DFT results

triclinic Cm₂Zr₃O₉ (space group P1) by HSE06 => calculated smallest direct gap 4.47 eV
Li2BaSiSe4 (space group P3121) by HSEsol => calculated smallest direct gap 3.72 eV, ρ 4.10 g/cm^3, E_hull (compound itself excluded from the hull) -15 meV per atom [experiment: Li2BaSiSe4 (tetragonal, I-42m): band gap 2.47 eV, density 4.16 g/cm³ (calculated from X-ray cell)]
tetragonal B₂AsP (space group I4̄2d) by HSE06 => calculated smallest direct gap 2.05 eV, ρ 4.23 g/cm^3, E_hull (compound itself excluded from the hull) 16 meV per atom
hexagonal NaNbSe₂ (space group P6₃/mmc) by PBE => calculated smallest direct gap 1.16 eV
monoclinic YScSnI₂ (space group P2/m) by HSE06 => calculated smallest direct gap 0.24 eV
CaYbO2 (space group R-3m) by HSE06 => calculated smallest direct gap 1.16 eV
tetragonal Cs₂SrCaBr₆ (space group I4/m) by HSE06 => calculated smallest direct gap 5.79 eV
triclinic CoFeF₆ (space group P1̄) by r2SCAN+U => calculated smallest direct gap 1.98 eV
brannerite cadmium metavanadate by HSE06 => calculated smallest direct gap 3.75 eV
CaRuSiO5 (space group C2/c) by r2SCAN => calculated smallest direct gap 0.34 eV
monoclinic Hg₄CdO₅ (space group C2) by HSE06+D3 => calculated smallest direct gap 2.43 eV
trigonal SrAlSiH (space group P3m1) by HSE06 => calculated smallest direct gap 1.73 eV, ρ 3.14 g/cm^3, E_hull (compound itself excluded from the hull) -55 meV per atom